Q: What does r²SCAN+rVV10 give for GeSn2Zn3O6 (space group P4mm)?
A: The orientationally averaged effective hole mass (harmonic average) is 0.873 m_0.

Q: What does r2SCAN give for Hf5Te4 (hafnium telluride) (space group I4/m) (+0.5% (001) biaxial strain)?
A: The volume is 24 A^3/atom.

Q: What does r2SCAN give for CuCdF5 (copper cadmium fluoride) (space group C2/m)?
A: The D(E) averaged from about 0.2 eV below to about 0.2 eV above EF is 0.183 states/eV per atom, the degree of spin polarisation around EF is 29.09 % and the largest on-site spin moment is 1.117 μ_B.

Q: What does PBEsol give for intermetallic Ti2Al2WRu3 (space group P4mm) (remark: without LO-TO splitting)?
A: The highest Γ-point phonon frequency is 372 1/cm.

Q: What does PET-MAD-S 1.6 (machine-learned potential) give for Ba2Li2STeF2 (space group P4mm)?
A: The elastic constant C44 is 30.71 GPa, the νH is 0.237, the vL (polycrystal) is 4.129 km/s, the S-wave velocity of the polycrystalline material is 2.424 km/s and the elastic Debye temperature θD is 284.3 K.

Q: What does TM give for C30H36Br2N2O4 (space group P-1)?
A: The theoretical lowest direct bandgap is 1.983 eV.

Q: What does HSE06 give for M'-LuTaO4 (space group P2/c) (+2% biaxial strain in the (100) plane, other dimensions held)?
A: The theoretical electronic band gap is 5.8 eV.

Q: What does MACE-MPA-0 (machine-learned potential) give for Ga6N2P3Sb (space group Pm)?
A: The lowest zone-center optical phonon frequency (negative if imaginary) is 47.44 1/cm.

Task: estimate the PET-MAD-S 1.6 (machine-learned potential) result for La6ZnCuAl6Si4 (space group P-62m).
Answer: enthalpy of formation -0.6 eV atom⁻¹

Task: estimate the MACE-MPA-0 (machine-learned potential) result for intermetallic YRu3AlSn (space group P6/mmm).
Answer: volume 18 A^3/atom

Task: estimate the rVV10 result for Co3Al4 (space group I4/mmm) (+1.5% biaxial strain in the (001) plane, other dimensions held).
Answer: D(E) averaged from about 0.2 eV below to about 0.2 eV above EF 0.525 states/eV per atom, degree of spin polarisation around EF -12.76 %, largest on-site spin moment 1.115 μ_B, energy relative to the unstrained structure 5.392 meV per atom and direction-averaged in-plane stress σip (positive for tension) 4.315 GPa

Q: What does r2SCAN give for YbScRh2Te2 (ytterbium scandium rhodium telluride) (space group P-4m2) (-1% (001) biaxial strain) (remark: doubtful: two programs disagree under PBEsol)?
A: The D(E) averaged from about 0.2 eV below to about 0.2 eV above EF is 0.523 states/eV per atom and the energy relative to the unstrained structure is 2.652 meV per atom.